r2SCAN+rVV10 gives the reaction N-H* + Ru(PhEt)(Et-chd) → N-Ru(PhEt)(Et-chd·H)* (Ru(PhEt)(Et-chd) = (1-ethyl-1,4-cyclohexadiene)(ethylbenzene)ruthenium) on non-crystalline Si3N4 with areal densities of 4.3 F and 4.3 NH per square nanometre (in-plane cell area 1.16 nm²) (remark: its edge-sharing tetrahedra may be unusually reactive; one patch of a glass that a learned potential made; the path runs on past a lower product; the slab has a lower form) a newly formed H-C bond length in the product of 1.20 Å and a newly formed Ru-N bond length in the product of 2.11 Å.
optB88-vdW//r2SCAN+rVV10 gives the reaction [C5H14NSi]* + ZrCp(NMe2)3 → NMe2* + [C5H14NSi]Zr(C5H5)(NMe2)2* (ZrCp(NMe2)3 = (cyclopentadienyl)tris(dimethylamido)zirconium) at a full inhibitor layer of (dimethylamino)trimethylsilane (bound by SiMe3(NMe2) → SiC5H14N* + ½ H2; 2.0 per nm²) on clean (110) surface of tungsten (in-plane cell area 1.48 nm²) (remark: not checked against measurements; from a constrained structure, not a true saddle) a transition-state energy relative to the separated reactants of 2.18 eV and an activation energy from the adsorbed state of 3.17 eV.
rev-vdW-DF2//r2SCAN+rVV10 predicts that a full inhibitor layer of CF3C2H4SH (bound by CF3C2H4SH → C3H4SF3* + ½ H2) on TiN(100) (clean surface) (surface cell area 1.78 nm², 5.6 molecules nm⁻²) (remark: r2SCAN+rVV10 missed its lab check on layers' densities and losses; its electronic state is in doubt; the full layer is bonded otherwise than a lone molecule) has an average ΔE of reaction per molecule of -1.18 eV.
transition-state theory on r2SCAN+rVV10 predicts that H2 adsorbed on Si(100)-(2×1), with one H on each dimer atom, carrying the product of Si-H* + Ru(C6H6)(chd) → Si-Ru(C6H6)(chd·H)* (in-plane cell area 1.18 nm²) (remark: not checked against measurements) has a log10 of the prefactor of molecular desorption in s⁻¹ at 250 °C of 12.3, a log10 of the molecular desorption rate constant in s⁻¹ at 150 °C of 12.5, a log10 of the molecular desorption rate constant in s⁻¹ at 250 °C of 12.5, a log10 of the molecular desorption rate constant in s⁻¹ at 350 °C of 12.5 and a log10 of the molecular desorption rate constant in s⁻¹ at 450 °C of 12.4.
optB88-vdW//r2SCAN+rVV10 predicts that MoCl5 adsorbed on a full inhibitor layer of aniline (bound by aniline + OH* → C6H6N* + H2O; 3.8 per nm²) on OH-terminated disordered RuO2 layer on Ru(0001) at 3.8 OH/nm², modelling native ruthenium oxide (in-plane cell area 1.57 nm²) (remark: not checked against measurements; its electronic state is in doubt; one patch of a glass that a learned potential made; the adsorbed precursor is ionized, so this holds only at about one per cell) has an energy of molecular adsorption, with negative values meaning bound of -1.12 eV.
r2SCAN+rVV10 gives the reaction Ru(dmbd)(CO)3 → Ru(dmbd)(CO)2* + CO (Ru(dmbd)(CO)3 = tricarbonyl(2,3-dimethylbutadiene)ruthenium) on hydroxylated wurtzite ZnO(0001), with 5.6 bridging OH per nm² (1.08 nm² cell) (remark: not checked against measurements; the polar slab has an unscreened field) a reaction energy with the products still adsorbed, referenced to the separated reactants of 0.00 eV, a reaction energy from the separated reactants to the separated products of 0.26 eV and a desorption energy of the gaseous by-product of 0.26 eV.
rev-vdW-DF2//r2SCAN+rVV10 predicts that the reaction HfCp(OMe)3 → C8H13HfO3* + H* (by C-H scission, on the surface's metal atoms; HfCp(OMe)3 = (cyclopentadienyl)trimethoxohafnium) on bare c-TaN(100) (distorted) (in-plane cell area 1.54 nm²) (remark: not checked against measurements; a structure isn't fully relaxed; its electronic state is in doubt; the ideal slab's distortion is peculiar to this cell) has a reaction energy with the products still adsorbed, referenced to the separated reactants of -4.13 eV.
transition-state theory on HSE06-D3(BJ)//r2SCAN+rVV10 gives the reaction RuCp2 → Ru(C5H5)* + C5H5* (opening one of the surface's Si-O bonds; RuCp2 = bis(cyclopentadienyl)ruthenium) on α-cristobalite SiO2(101) at a coverage of 4.9 Cl nm⁻² (1.63 nm² supercell, gas pressure 10 Pa) (remark: r2SCAN+rVV10 missed its lab check on sticking probabilities; other bonds change too; the product can fall back, so it assumes a further step that takes 1 s; with estimated vibrations) a log10 of the site-normalised net rate (s⁻¹) at 150 °C, parallel reactions not considered of -75.5, a log10 of the site-normalised net rate (s⁻¹) at 250 °C, parallel reactions not considered of -63.4, a log10 of the site-normalised net rate (s⁻¹) at 350 °C, parallel reactions not considered of -55.2 and a log10 of the site-normalised net rate (s⁻¹) at 450 °C, parallel reactions not considered of -49.3.
optB88-vdW//r2SCAN+rVV10 gives HfCl4 adsorbed on a full inhibitor layer of trichloro(propyl)silane (bound by Si(nPr)Cl3 + H* → SiC3H7Cl2* + HCl; 2.5 per nm²), less one molecule per cell, on a-HfO2 with a surface OH coverage of 6.7 per nm² (in-plane cell area 1.19 nm²) (remark: not checked against measurements; one patch of a glass that a learned potential made) an energy of molecular adsorption, with negative values meaning bound of -1.80 eV.
HSE06-D3(BJ)//r2SCAN+rVV10 predicts that WOCl4 adsorbed on a full inhibitor layer of aniline (bound by aniline + OH* → C6H6N* + H2O; 4.5 per nm²) on a-Al2O3 with a surface OH coverage of 7.2 per nm² (in-plane cell area 1.11 nm²) (remark: not checked against measurements; its electronic state is in doubt; one patch of a glass that a learned potential made; the slab has a lower form) has an energy of molecular adsorption, with negative values meaning bound of -0.55 eV.
RPBE//r2SCAN+rVV10 predicts that Mo(CO)6 adsorbed on clean (110) surface of tantalum (in-plane cell area 1.23 nm²) (remark: not checked against measurements; a bond of the adsorbed molecule is much longer than in the gas) has an energy of molecular adsorption, with negative values meaning bound of -4.74 eV.
rev-vdW-DF2//r2SCAN+rVV10 predicts that the reaction MoO2Cl2 → MoOCl2* + O* at a full inhibitor layer of butanethiol (bound by BuSH → C4H9S* + ½ H2; 6.5 per nm²), less one molecule per cell, on NiAl(110) (clean surface) (in-plane cell area 0.92 nm²) (remark: not checked against measurements; from a constrained structure, not a true saddle; the inhibitors move aside, over an unknown barrier; the reference layer relaxed to a lower form; the top may be a constrained point on the way into the layer) has a transition-state energy relative to the separated reactants of 0.19 eV and a shift of the transition-state energy by the inhibitor, inhibited less uninhibited surface, each at its best site of 1.83 eV.
rev-vdW-DF2//r2SCAN+rVV10 predicts that the reaction Ru(tmm)(CO)3 → Ru(tmm)(CO)2* + CO* (Ru(tmm)(CO)3 = tricarbonyl(trimethylenemethane)ruthenium) at a full inhibitor layer of aniline (bound by aniline → C6H6N* + ½ H2; 3.9 per nm²), less one molecule per cell, on clean (100) surface of copper (in-plane cell area 1.01 nm²) (remark: not checked against measurements; the inhibitors move aside, over an unknown barrier) has a reaction energy with the products still adsorbed, referenced to the separated reactants of 0.20 eV.
transition-state theory on r2SCAN+rVV10 gives the reaction Ru(acac)3 → C15H20O6Ru* + H* (by C-H scission; Ru(acac)3 = tris(acetylacetonato)ruthenium) on bare Ru(0001) (1.57 nm² cell, gas at 10 Pa) (remark: this method missed its lab check on sticking probabilities) a log10(k_rev/s⁻¹) at 250 °C of 5.2 and a log10 of the probability of reaction per gas-surface collision at 250 °C of 0.0.
rev-vdW-DF2//r2SCAN+rVV10 predicts that the reaction C9H13O3Si* + H2 → SiPh(OMe)3 + H* at a full inhibitor layer of trimethoxy(phenyl)silane (bound by SiPh(OMe)3 → SiC9H13O3* + ½ H2; 1.3 per nm²) on bare Mo(110) (1.54 nm² cell) (remark: r2SCAN+rVV10 missed its lab check on layers' densities and losses) has a reaction energy with the products still adsorbed, referenced to the separated reactants of -0.85 eV, a reaction energy from the separated reactants to the separated products of 2.85 eV and a desorption energy of the gaseous by-product of 3.70 eV.
transition-state theory on rev-vdW-DF2//r2SCAN+rVV10 gives the reaction Ge-H* + Ru(EtCp)2 → Ge-Ru(EtCp)* + EtCpH (Ru(EtCp)2 = bis(ethylcyclopentadienyl)ruthenium) at a full inhibitor layer of (dimethylamino)trimethylsilane (bound by SiMe3(NMe2) + H* → SiC3H9* + C2H7N; 3.3 per nm²), less one molecule per cell, on Si0.5Ge0.5(100), with OH on each dimer's Si and H on its Ge, on alternate sides of the row (1.22 nm² cell, gas at 10 Pa) (remark: not checked against measurements; a higher saddle may lie on the way; from a constrained structure, not a true saddle; one random arrangement of the alloy; with estimated vibrations) a log10 of the rate constant from the adsorbed state in s⁻¹ at 250 °C of -21.4.